First-principles data

1. cubic BaZrO₃, started as Amm2: GGA-PBEsol ΔE relative to Pm3̄m 0.00 meV per atom
2. tetragonal PbHfO₃ (P4mm, tetragonal): GGA-PBE ΔE relative to Pm3̄m -25.10 meV per atom
3. rhombohedral KNbO3 (R3m): RPBE ΔE relative to Pm3̄m -29.22 meV per atom
4. rhombohedral PbZrO₃ (R3m, rhombohedral): SevenNet-l3i5 (machine-learned potential) ΔE relative to Pm3̄m -55.94 meV per atom
5. Na3SI (Pm-3m), started as R32: r²SCAN+D3(BJ) ΔE relative to Pm3̄m -0.77 meV per atom
6. tetragonal SrZrO3 (I4/mcm): LDA (remark: doubtful: it includes the strain energy of another functional's geometry) ΔE relative to Pm3̄m -53.47 meV per atom
7. tetragonal PbTiO₃ (I4/mcm, tetragonal): revPBE (remark: doubtful: it includes the strain energy of another functional's geometry) ΔE relative to Pm3̄m -0.77 meV per atom
8. rhombohedral YAlO₃ (R3̄c, rhombohedral): r²SCAN (remark: doubtful: it includes the strain energy of another functional's geometry) ΔE relative to Pm3̄m -103.6 meV per atom
9. cubic CaZrO3 (Pm-3m), started as Cmmm: r²SCAN ΔE relative to Pm3̄m 0.00 meV per atom
10. orthorhombic perovskite BaTiO₃: GGA-PBE ΔE relative to Pm3̄m -14.22 meV per atom
11. rock-salt RbF (Fm-3m): SevenNet-0 (machine-learned potential) ΔE relative to Pm3̄m -100.2 meV per atom
12. cubic AlF₃ (Pm3̄m, cubic), started as R32: PW91 ΔE relative to Pm3̄m 0.00 meV per atom
13. tetragonal Ni₃Fe (I4/mmm, tetragonal): EAM (force field) ΔE relative to Pm3̄m 49.12 meV per atom
14. orthorhombic LaAlO₃ (Imma, orthorhombic): GGA-PBEsol ΔE relative to Pm3̄m -5.38 meV per atom
15. bcc In: GGA-PBE (remark: doubtful) ΔE relative to Pm3̄m -74.33 meV per atom
16. rhombohedral S (R3̄m, rhombohedral): PET-OMAD-S (machine-learned potential) (remark: doubtful: it includes the strain energy of another functional's geometry) ΔE relative to Pm3̄m 0.08 meV per atom